r2SCAN run on RbEuW2O8 (C2/c, no. 15) finished: d_NN(W–O) = 1.78 Å, d_NN(Eu–O) = 2.33 Å, d_NN(Rb–O) = 2.89 Å
r2SCAN+U run on LiAgCoCl6 (C2/c, no. 15) finished: d_NN(Co–Cl) = 2.27 Å, d_NN(Li–Cl) = 2.44 Å, d_NN(Ag–Cl) = 2.45 Å
r2SCAN run on Ca6Al2Bi (Immm, no. 71) finished: shortest Al–Al bond length = 2.57 Å, d_NN(Ca–Al) = 3.15 Å, d_NN(Ca–Bi) = 3.33 Å
r2SCAN run on Zr2MnB2 (P4/mbm, no. 127) finished: shortest B–B bond length = 1.82 Å, d_NN(Mn–B) = 2.52 Å, d_NN(Zr–B) = 2.54 Å
r2SCAN+U run on CuZn(SeO3)2 (P2_1/c, no. 14) finished: d_NN(Se–O) = 1.71 Å, d_NN(Zn–O) = 1.94 Å, d_NN(Cu–O) = 1.98 Å
r2SCAN run on CaSc2Au4In (R-3m, no. 166) finished: d_NN(Sc–Au) = 2.88 Å, d_NN(Au–In) = 2.89 Å, d_NN(Ca–Au) = 3.01 Å
r2SCAN+rVV10 run on Sr4As3 (I-43d, no. 220) finished: d_NN(Sr–As) = 3.13 Å
r2SCAN run on Zr2Ta3Si4 (P21/c) finished: shortest Si–Si bond length = 2.41 Å, d_NN(Ta–Si) = 2.55 Å, d_NN(Zr–Si) = 2.74 Å
r2SCAN run on YMgRhCu (F-43m, no. 216) finished: d_NN(Mg–Cu) = 2.86 Å, d_NN(Mg–Rh) = 2.86 Å, d_NN(Y–Rh) = 2.86 Å
r2SCAN+rVV10 run on BaAgVS4 (P2_1/m, no. 11) finished: d_NN(V–S) = 2.13 Å, d_NN(Ag–S) = 2.45 Å, d_NN(Ba–S) = 3.15 Å
r2SCAN run on Co2Pt9Zn (P4/mmm, no. 123) finished: d_NN(Co–Pt) = 2.72 Å, shortest Pt–Pt bond length = 2.73 Å, d_NN(Pt–Zn) = 2.74 Å
r2SCAN+rVV10 run on CsCu2I2Br (P2_1/m, no. 11) finished: d_NN(Cu–Br) = 2.47 Å, d_NN(Cu–I) = 2.59 Å, d_NN(Cs–I) = 3.81 Å
r2SCAN run on AgAu3Sn3 (R-3, no. 148) finished: d_NN(Au–Sn) = 2.74 Å, d_NN(Ag–Au) = 2.90 Å
r2SCAN run on HfIrGa (Pnma, no. 62) finished: d_NN(Ir–Ga) = 2.52 Å, d_NN(Hf–Ir) = 2.64 Å
r2SCAN run on TlCrAsO6 (C2) finished: d_NN(As–O) = 1.81 Å, d_NN(Cr–O) = 1.82 Å, d_NN(Tl–O) = 2.26 Å
r2SCAN+U run on KLiNpBr5 (C2/c, no. 15) finished: d_NN(Li–Br) = 2.52 Å, d_NN(Np–Br) = 2.90 Å, d_NN(K–Br) = 3.28 Å